hydroxylated (101) face of α-cristobalite SiO2 with 4.9 OH nm⁻² present as single silanols, band of the Si-O stretch of O bonded to Hf and Si (mixed with the Hf-O stretch of O bonded to Hf and Si; one mode per cell) at the reacting site before the step O-HfCl3* + H2O → O-HfCl2(OH)* + HCl (earlier: HfCl4 binds at O-H and loses Cl as HCl), 1.6 nm² cell by r2SCAN+rVV10 → average length of the bonds undergoing the stretching vibration 1.620 Å, k∥ (Cartesian, interatomic, along the bond) 23.5 eV/Å², weight of the assigned motion in the band 54 %
Cu(111) (clean surface), reaction [C2H3O2]* + MoO2Cl2 → Cl* + [C2H3O2]MoO2Cl* at a full inhibitor layer of acetic acid (bound by AcOH → C2H3O2* + ½ H2; 6.7 per nm²), 1.48 nm² cell, gas at 10 Pa by transition-state theory on r2SCAN+rVV10 (remark: not checked against measurements; from a constrained structure, not a true saddle; the product can fall back, so it assumes a further step that takes 1 s; the top may be a constrained point on the way into the layer; with estimated vibrations) → common logarithm of the net per-site reaction rate in s⁻¹ at 250 °C, competition from other reactions ignored -6.5, common logarithm of the net per-site reaction rate in s⁻¹ at 400 °C, competition from other reactions ignored -7.9, common logarithm of the net per-site reaction rate in s⁻¹ at 550 °C, competition from other reactions ignored -8.8
Si(100)-(2×1), with one H on each dimer atom, Cl atom (in Cl2HSi; bonded to Si; one of 2 alike) of the adsorbed product of the step Si-H* + SiHCl3 → Si-SiHCl2* + HCl, coverage 0.85 per nm² by r2SCAN+rVV10 (remark: the product may have lower forms) → bonded Cl–Si distance 2.06 Å, z − z(top heavy atom of the adsorbate-free surface) 3.2 Å
gas-phase dissociative ionization e⁻ + GaBr3(OMe2) → GaBr3 + Me2O⁺ + 2 e⁻ by ωB97M-V//ωB97X-D3(BJ) (remark: not checked against measurements) → thermodynamic threshold (T = 0 K) 10.72 eV
surface reaction BCl* + H* → HCl* + B* on the W(110) surface by rev-vdW-DF2 (remark: this method missed its lab check; the path may rise further; only an estimate, as no saddle converged; the top lies below the separated reactants or products) → energy barrier measured from the isolated adsorbed reactants 0.21 eV
the reaction TiNCl* → TiN* + Cl* on N/Ti-terminated TiN(100) by optB88-vdW//rev-vdW-DF2 (remark: this method puts whole depositions too far uphill) → surface reaction energy ΔE, each adsorbate in its own cell 1.04 eV
gas-phase reaction chd → cyclo[CH2CHCHCHCHCH] + H, chd: 1,3-cyclohexadiene by optB88-vdW//PBE0-D3(BJ) → reaction enthalpy at 298 K 298.7 kJ mol⁻¹
low-density amorphous structure of InGaZnO4 at 4.75 grams per cubic centimetre, O atom (bonded to 1 In, 1 Ga and 1 Zn; 3.79 Å from the defect) at interstitial H (charge -1; as a hydroxyl; nearest metals In at 2.6 Å, Zn at 2.7 Å, In at 2.7 Å, Ga at 3.0 Å and Ga at 3.1 Å) by LAK on r2SCAN geometries (remark: such values missed their lab check; a learned potential made the glass; metals trap two of the electrons, and in HSE06 such forms are almost never as stable as charge +1) → C_Q (e²qQ/h) of ¹⁷O 4.51 MHz
SrTiO3 crystallized in a perovskite lattice, (001) film at +0.5% biaxial strain, space group Ima2 by DFT (LDA) (remark: not checked against measurements; its symmetry isn't settled) → calculated band gap 2.0 eV
Si0.5Ge0.5(100)-(2×1), with one H on each dimer atom, then modified (H replaced by Cl: 6.5 per nm²), recoil ejection of Cl from the surface, kick along the outward normal to the Cl atom, which has 1 Cl-Ge bond to the surface and is outermost, 1.22 nm² cell at 0 K by PBEsol on r2SCAN geometries (remark: not checked against measurements) → frozen-geometry removal energy E_rem of neutral Cl 3.80 eV
Ru(0001) (clean surface), dicarbonyl(cyclopentadienyl)cobalt adsorbed, 1.01 nm² cell by r2SCAN+rVV10 → minimum C(molecule)–Ru(surface) distance 2.12 Å, minimum Co(molecule)–Ru(surface) distance 2.62 Å, minimum O(molecule)–Ru(surface) distance 2.16 Å, maximum Co-C bond elongation upon adsorption 11 %, q_Bader of the adsorbed molecule -0.98 e
the reaction NH3* + O* → NH2* + OH* on Ni/Si-terminated NiSi(010) (axes b < a < c) by harmonic transition-state theory on optB88-vdW//rev-vdW-DF2 (remark: the same calculation in rev-vdW-DF2 missed its lab check on barriers) → log10 of the forward reaction rate per site in s⁻¹ at unit coverages and 200 °C 7.3, log10 of the forward reaction rate per site in s⁻¹ at unit coverages and 300 °C 8.2, log10 of the forward reaction rate per site in s⁻¹ at unit coverages and 400 °C 8.8, log10 of the reverse rate constant in s⁻¹ at 300 °C, per site at unit coverages 9.4
freestanding ZrO2 membrane with (100) faces and 6 cation layers, derived from the polar oIII polymorph (Pca2_1), polar axis c, with 2 HCl taken up on each face per 26 Å² cell by r2SCAN+rVV10 (remark: not checked against measurements) → mean cation–O bond length for 4-coordinate O at the surface 2.21 Å, mean net Bader charge of surface O coordinated to 4 metal atoms -1.35 e, mean d(M–OH) for surface OH bonded to 2 cations 2.07 Å, average q_Bader of surface OH bound to 2 cations -0.65 e
gas-phase reaction Mg(EtCp)2 + H2O → Mg(EtCp)(OH) + EtCpH by transition-state theory on PBE0-D3(BJ) (remark: not checked against measurements; the saddle lies below the separated products; the barrier from the reactants' complex may be much higher) → log10 of the effective first-order rate constant in s⁻¹ for 100 Pa of coreactant at 200 °C 1.1, log10 of the effective first-order rate constant in s⁻¹ for 100 Pa of coreactant at 300 °C 1.4, log10 of the effective first-order rate constant in s⁻¹ for 100 Pa of coreactant at 400 °C 1.6
hexagonal Ni3Sn, (10-11) top surface, current along [-12-10], single crystal with fully diffuse surfaces by r2SCAN + a Boltzmann size-effect model (remark: not checked against measurements; its bulk resistivity comes from a calculation that missed its lab check) → ρ(295 K) of a square wire, w = h = 5 nm 63.4 μΩ cm, ρ(295 K) of a square wire, w = h = 10 nm 40.4 μΩ cm, ρ(295 K) of a square wire, w = h = 20 nm 28.5 μΩ cm
monoclinic HfO2 (P21/c), N on O's site next to a vacancy of O, in its lowest form at each charge by DFT (r2SCAN) (remark: its two charges lie on unlike sites or axes; not checked against measurements) → trap level Et − Ev (0/1−) 3.69 eV, pressure coefficient of ε(0/-1) − EV 6 meV/GPa, d[EC − ε(0/-1)]/dP 0 meV/GPa